{"formula": "Ir(111)-(2×2)-O (θ = 1/4, fcc sites)", "case": "surface Ir atom (bonded to 9 Ir, and to F of the adsorbate; 1.3 Å below the adsorbate-free surface's top heavy atom) beside intact adsorbed BF3, coverage = 0.98/nm2", "xc": "r2SCAN ΔSCF on r2SCAN+rVV10 geometries", "remark": "its lab check passed, but had no case like this; a bond of the surface opens", "Ir 4f7/2 core-level binding energy relative to EF (calibrated against one experimental peak) [eV]": 60.51, "Ir 4f7/2 chemical shift referenced to the substrate's own Ir 4f7/2 line [eV]": -0.30, "Ir 4f7/2 initial-state shift vs. the substrate line [eV]": -0.31, "ΔBE_final(Ir 4f7/2) vs. substrate peak [eV]": 0.01}